Simulation summary

r2SCAN predicts that a random alloy of CuB0.25Fe0.75S2 (space group I-42d) has a volume of 17.0 Å³ per atom.

HSE06 gives the (1 0 0) surface plane of Fe$_2$S$_3$Tl (space group #11) (top layer S, then Tl, from the bulk band edges) an electron affinity of 3.63 eV.

r2SCAN with HSE06 band edges gives a $\mathrm{Ti_{Ca}}$ center in CaO$_5$Ti$_2$ (space group #55) (optimal growth conditions for forming the defect) (remark: further charges may be stable) a formation energy with Fermi level at valence band top (charge +3) of -7.35 eV, a formation energy with Fermi level at valence band top (charge +2) of -6.24 eV and a formation energy with Fermi level at valence band top (charge +1) of -2.77 eV.

HSE06 gives a $\mathrm{V_{Cu}}$ center in CuKS$_3$Zr (space group #63) a transition level above valence band (0/-1) of 0.01 eV and a transition level below conduction band (0/-1) of 1.48 eV.

r2SCAN predicts that the (0 0 1) surface plane of BaO$_2$Sn (space group #14) (top layer O, then Ba$_2$Sn$_2$O$_2$, from the bulk band edges) has an ionization potential of 3.37 eV.

r2SCAN predicts that the (1 1 0) surface plane of B$_2$Ru$_5$Ta$_3$ (space group #127) (top layer a half layer of Ru, then B) has a work function of 4.15 eV.

r2SCAN with HSE06 band edges predicts that cubic Ag$_2$O (space group #224) has a p type limit above valence band of -0.39 eV and a n type limit below conduction band of -0.48 eV.

r2SCAN with HSE06 band edges gives interstitial S in MgHgS2 (space group P3m1) (in the growth that favours it most) (remark: further charges may be stable) a formation energy with Fermi level in mid gap of 1.30 eV.

r2SCAN predicts that the (1 0 1) surface plane of AgCu$_7$ (space group #123) (top layer a half layer of Cu, then Cu, Cu, Cu and Ag) has a tensile surface stress averaged over directions of 1.2 N/m.

r2SCAN with HSE06 band edges predicts that a $\mathrm{N_{Se}}$ center in Ag$_3$PSe$_4$ (space group #31) (Wyckoff site 2a, (x, y, z) = (0, 0.81, 0.07), atomic chemical potentials minimizing the defect formation energy) (remark: further charges may be stable) has a formation energy with Fermi level in mid gap of 2.36 eV.

HSE06 gives a $\mathrm{Ta_{Zr}}$-$\mathrm{La_{Zr}}$ pair in m-O$_2$Zr (remark: the host may rearrange around La_Zr–Ta_Zr(+2)) a transition level above valence band (+2/+1) of 0.31 eV and a transition level below conduction band (+2/+1) of 4.90 eV.

r2SCAN+U gives the (10-11) surface of Rb2Nb6VCl18 (space group R-3) (ending in Cl over 2 Cl, from the bulk band edges) an ionization potential of 5.15 eV.

r2SCAN predicts that a self-trapped electron in BaGeF6 (space group R-3m) has a trapping energy of 1.64 eV, a level below conduction band of 4.24 eV, a distortion energy of 2.60 eV and a hopping barrier of 0.99 eV.

r2SCAN predicts that the (1 1 0) surface plane of orthorhombic B$_2$Os (space group #59) (top layer B, then Os) has a tensile surface stress averaged over directions of 4.5 N/m.

r2SCAN with HSE06 band edges predicts that a $\mathrm{V_{Sn}}$ center in Cu$_6$Se$_8$SnW (space group #216) (optimal growth conditions for forming the defect) has a formation energy with Fermi level at valence band top (charge +2) of 0.87 eV, a formation energy with Fermi level at valence band top (charge +1) of 1.41 eV, a formation energy with Fermi level at valence band top (charge -1) of 3.18 eV, a formation energy with Fermi level at valence band top (charge -2) of 3.64 eV and a formation energy with Fermi level at valence band top (charge -3) of 5.39 eV.

HSE06 predicts that a $\mathrm{Se_{As}}$-$\mathrm{N_{As}}$ pair in zinc blende AsGa (space group #216) (remark: shallow levels aren't counted) has a highest stable charge of 1 e.